Computed values

Hf₆MnVN₂ [Amm2] was studied in r²SCAN, where its longitudinal sound speed in the polycrystalline material equals 4.707 km s⁻¹, its polycrystalline shear wave velocity equals 2.732 km s⁻¹ and its Debye temperature from elastic constants equals 353.9 K. A Cd_Nb center (5-fold site) in Ba₂Nb₅O₉ [P4/mmm] (1/10 substitution) was studied in r2SCAN+SOC, where its N(E) within ~0.4 eV of E_F equals 0.177 states/eV per atom.